Simulation summary

Within HSE06 ΔSCF on r2SCAN geometries, a Zn atom (with a share of the trapped electrons; neighbours O at 1.98, 1.99 and 2.02 Å; nearest metal In at 2.66 Å; 4.3 Å from the defect) at interstitial H (charge -1; as a hydroxyl; nearest metals Ga at 2.5 Å, In at 2.6 Å, In at 2.9 Å, Ga at 2.9 Å and In at 3.0 Å) in reduced-density amorphous InGaZnO<sub>4</sub> (ρ = 5.24 g cm⁻³) (remark: not checked against measurements; a learned potential made the glass; metals trap two of the electrons, and in HSE06 such forms are almost never as stable as charge +1; includes a lasting rearrangement of the glass; without the cell's charged background, about 0.2 eV higher per unit of positive charge) is found to have a Zn 2p core-level binding energy shift relative to the Zn average in the defect-free film of 0.01 eV.